Q: What does DFT-LDA give for SnGeSi4 [Imm2] (at 0.5 GPa)?
A: The theoretical min. direct gap is 0.225 eV.

Q: What does DFT (PBEsol) give for cubic spinel cadmium indate (-0.5% uniaxial deformation along [001])?
A: The theoretical min. direct gap is 1.032 eV.

Q: What does HSE06 hybrid DFT give for cubic ordered Cd0.25Hg0.75S [P-43m]?
A: The theoretical min. direct gap is 0.782 eV.

Q: What does GLLB-SC give for tetragonal ordered Ge0.25Si0.75 [P-4m2]?
A: The theoretical min. direct gap is 0.949 eV.